Simulation summary

isolated neutral Na–Mo atom pair, lowest-lying state found, classical elastic scattering, repulsive part of the interaction, vs. relative kinetic energy / scalar-relativistic r2SCAN (remark: not checked against measurements) / momentum transfer cross-section σ$_{mt}$ at a collision energy of 100 eV 3.48 Å² / momentum transfer cross-section σ$_{mt}$ at a collision energy of 300 eV 1.92 Å² / momentum transfer cross-section σ$_{mt}$ at a collision energy of 1000 eV 0.954 Å² / momentum transfer cross-section σ$_{mt}$ at a collision energy of 3000 eV 0.447 Å²
isolated neutral Zr–Mo atom pair, lowest-lying state found, classical elastic scattering, repulsive part of the interaction, vs. relative kinetic energy / scalar-relativistic r2SCAN (remark: not checked against measurements) / momentum transfer cross-section σ$_{mt}$ at a collision energy of 100 eV 4.46 Å² / momentum transfer cross-section σ$_{mt}$ at a collision energy of 300 eV 2.99 Å² / momentum transfer cross-section σ$_{mt}$ at a collision energy of 1000 eV 1.71 Å² / momentum transfer cross-section σ$_{mt}$ at a collision energy of 3000 eV 0.891 Å²
isolated neutral I–Re atom pair, lowest-lying state found, classical elastic scattering, repulsive part of the interaction, vs. relative kinetic energy / scalar-relativistic CCSD(T) (remark: not checked against measurements) / momentum transfer cross-section σ$_{mt}$ at a collision energy of 100 eV 5.90 Å² / momentum transfer cross-section σ$_{mt}$ at a collision energy of 300 eV 3.82 Å² / momentum transfer cross-section σ$_{mt}$ at a collision energy of 1000 eV 2.17 Å² / momentum transfer cross-section σ$_{mt}$ at a collision energy of 3000 eV 1.22 Å²
isolated neutral Tc–Cs atom pair, lowest-lying state found, classical elastic scattering, repulsive part of the interaction, vs. relative kinetic energy / scalar-relativistic ωB97M-V (remark: not checked against measurements) / momentum transfer cross-section σ$_{mt}$ at a collision energy of 100 eV 5.54 Å² / momentum transfer cross-section σ$_{mt}$ at a collision energy of 300 eV 3.56 Å² / momentum transfer cross-section σ$_{mt}$ at a collision energy of 1000 eV 1.97 Å² / momentum transfer cross-section σ$_{mt}$ at a collision energy of 3000 eV 1.07 Å²